DFT results

| Crystal | Symmetry | Case | Method | Remark | Total magnetic moment per atom [μB/atom] |
|---|---|---|---|---|---|
| Ti₂Nb₃CrN₆ | No. 156 | +1% strain applied along the [112̄0] axis | WC | - | 0.18 |
| BiVAs₂Cl₂ | No. 6 | - | optB88-vdW+U | - | 0.44 |
| CoSi | No. 62 | - | PBEsol | - | 0.09 |
| Sr₂YRuO₆ | No. 148 | - | AM05 | - | 0.30 |
| MnPS₃ | No. 12 | +1.5% [010] uniaxial strain, lateral dimensions fixed | rev-vdW-DF2 | - | 0.00 |
| TiCd₂ | No. 194 | - | PBEsol | - | 0.48 |
| CoAu₂Cu | No. 12 | +1% biaxial strain parallel to (100) | revPBE | - | 0.43 |
| CrSSe | P3m1 | - | LDA | - | 0.70 |
| VSe | No. 63 | +0.75% [010]/[001] shear strain | RPBE | - | 0.00 |
| CeNiAs | No. 194 | - | PBE | - | 0.25 |
| Ba2LuRuO6 | Fm-3m | - | r2SCAN | not the ground state | 0.30 |
| Pb2TiTaO6 | P4/mmm | -1% uniaxial strain along [100] | LDA | doubtful | 0.00 |